amorphous Ta2O5 with 4.7 OH/nm², tetrakis(dimethylamido)hafnium adsorbed on a full inhibitor layer of ethanol (bound by EtOH + OH* → C2H5O* + H2O; 4.7 per nm²), 1.27 nm² surface unit cell; transition-state theory on ωB97M-V//r2SCAN+rVV10 (remark: not checked against measurements; one patch of a glass that a learned potential made; the slab has a lower form; with estimated vibrations); molecular desorption activation energy from the local Arrhenius slope at 250 °C: 1.44 eV; base-10 logarithm of the rate constant for desorption of the intact molecule in s⁻¹ at 150 °C: 6.6; base-10 logarithm of the rate constant for desorption of the intact molecule in s⁻¹ at 250 °C: 9.9; base-10 logarithm of the rate constant for desorption of the intact molecule in s⁻¹ at 350 °C: 12.1
clean AlAs(110), band of the Al-As stretch of AsH bonded to Al and C (mixed with the motion of the slab's own bonds; one mode per cell) at the reacting site after the step AsH2C(CH3)3(g) → AsHC(CH3)3* + H* (at two bonded surface atoms (bare Al and bare As)), 1.4 nm² supercell; rev-vdW-DF2 (remark: not checked against measurements; the product may have lower forms); out-of-plane IR intensity per cell: 5.3 km/mol